AgBi2S3F in P21/m
functional: GGA-PBEsol
effective mass of electrons: 0.51 m_e

InGaSe<sub>3</sub> in P2<sub>1</sub>/m, free-standing 2D crystal, 1L
functional: GAM
effective mass of electrons: 0.23 m_e

K<sub>2</sub>AuI<sub>3</sub>Br<sub>2</sub> in P-1
functional: vdW-DF-cx
remark: doubtful
effective mass of electrons: 0.08 m_e

Y<sub>2</sub>S<sub>2</sub>Se in Immm
functional: HSE
effective mass of electrons: 0.44 m_e

NaTaN<sub>2</sub> in I-42d
functional: HSE12s
effective mass of electrons: 0.70 m_e

Fr<sub>2</sub>MgSeS in Ima2
functional: r²SCAN
effective mass of electrons: 0.24 m_e

Sn<sub>3</sub>Sb<sub>6</sub>Te<sub>11</sub>Se in Cm
functional: DFT-LDA
remark: doubtful: the gap is so narrow that the bands may be inverted
effective mass of electrons: 0.13 m_e

cobalt phosphoselenide (CoPSe) in Pca2<sub>1</sub>
functional: DFT-LDA
effective mass of electrons: 1.74 m_e

Ca<sub>2</sub>Cd<sub>2</sub>P<sub>3</sub> in C2/m
functional: r²SCAN
effective mass of electrons: 0.27 m_e

WMoSSe<sub>3</sub> in P2<sub>1</sub>/m, free-standing 2D crystal, 2 layers thick
functional: r2SCAN+D3(BJ)-ATM
remark: doubtful
effective mass of electrons: 0.83 m_e

MgAg<sub>2</sub>SiTe<sub>4</sub> in I-42m
functional: r²SCAN
effective mass of electrons: 0.15 m_e

Mg<sub>2</sub>ZrO<sub>4</sub> in C2/m
functional: optB86b-vdW
effective mass of electrons: 0.77 m_e

Na<sub>3</sub>H<sub>2</sub>I in Immm
functional: WC
effective mass of electrons: 0.47 m_e

Al<sub>3</sub>BNP<sub>3</sub> in Cm
functional: r²SCAN
effective mass of electrons: 0.23 m_e

CaCu3SiGe3O12 in R-3
functional: r²SCAN
remark: doubtful
effective mass of electrons: 5.16 m_e

K<sub>2</sub>Al<sub>2</sub>SeS<sub>3</sub> in P1
functional: r²SCAN
effective mass of electrons: 0.33 m_e

CsClF<sub>2</sub> in C2/m
functional: GGA-PBEsol
effective mass of electrons: 1.46 m_e

Ir<sub>2</sub>P<sub>3</sub>N in P2<sub>1</sub>
functional: TPSS
effective mass of electrons: 1.57 m_e

ScSCl in Pmmn, free-standing 2D crystal, 3 layers thick
functional: r2SCAN+D3(BJ)
remark: doubtful
effective mass of electrons: 1.36 m_e

La<sub>2</sub>ScInO<sub>6</sub> in P2<sub>1</sub>/c
functional: GGA-PBEsol
effective mass of electrons: 0.59 m_e

Mg<sub>2</sub>Cd<sub>2</sub>S<sub>3</sub>Te in R3m
functional: GGA-PBEsol
effective mass of electrons: 0.16 m_e

Rb<sub>8</sub>SiGeO<sub>8</sub> in P1
functional: r²SCAN
effective mass of electrons: 0.42 m_e

ZnCP<sub>2</sub> in I-42d
functional: GGA-PBEsol
effective mass of electrons: 0.57 m_e

Ag<sub>2</sub>SiTe<sub>3</sub> in Cmc2<sub>1</sub>
functional: r²SCAN
effective mass of electrons: 0.12 m_e

Y<sub>2</sub>GeCl<sub>2</sub> in R-3m
functional: HSE12s
effective mass of electrons: 0.34 m_e

MgHgS<sub>2</sub> in Pmn2<sub>1</sub>
functional: r²SCAN
effective mass of electrons: 0.20 m_e

HgZnSe<sub>2</sub> in Pna2<sub>1</sub>
functional: BLYP+D3
remark: doubtful: the gap is so narrow that the bands may be inverted
effective mass of electrons: 0.02 m_e

Rb2Li2Zn2Te3S in C2
functional: HSE
effective mass of electrons: 0.21 m_e

HfSn<sub>2</sub>S<sub>3</sub>Se<sub>3</sub> in R3
functional: HSEsol
effective mass of electrons: 0.46 m_e

Li<sub>4</sub>SnSiS<sub>6</sub> in P1
functional: r²SCAN
effective mass of electrons: 0.64 m_e

Mo<sub>2</sub>Se<sub>3</sub>Te in P2/m
functional: rev-vdW-DF2
effective mass of electrons: 0.58 m_e

CdHgZn<sub>2</sub>Se<sub>4</sub> in Pm
functional: GGA-PBEsol
remark: doubtful: the gap is so narrow that the bands may be inverted
effective mass of electrons: 0.03 m_e